rev-vdW-DF2 gives Co(CH3N(CH2)CH2CH2N(CH3)CH3) adsorbed on Co/Si-terminated CoSi(100) a closest Co(ads)–Si(surf) contact of 2.19 Å, a nearest-neighbor distance from adsorbate Co to surface Co of 2.56 Å, a closest C(ads)–Co(surf) contact of 1.97 Å, a longest Co–N bond in the adsorbed species of 2.19 Å, a longest C–N bond in the adsorbed species of 1.50 Å and a length of the C–C bond in the adsorbed state of 1.51 Å. rev-vdW-DF2 gives CoCp adsorbed on Si-terminated CoSi2(111) a closest Co(ads)–Si(surf) contact of 2.48 Å, a nearest-neighbor distance from adsorbate Co to surface Co of 2.73 Å, a longest Co–C bond in the adsorbed species of 2.09 Å and a length of the C–C bond in the adsorbed state of 1.43 Å.